According to rev-vdW-DF2, ZrI2 adsorbed on Al-terminated D023-ZrAl3(110) has a shortest adsorbate-to-substrate Zr–Al bond distance of 2.78 angstrom, a shortest adsorbate-to-substrate I–Al bond distance of 3.04 angstrom and a largest Zr-I bond length inside the adsorbate of 2.82 angstrom.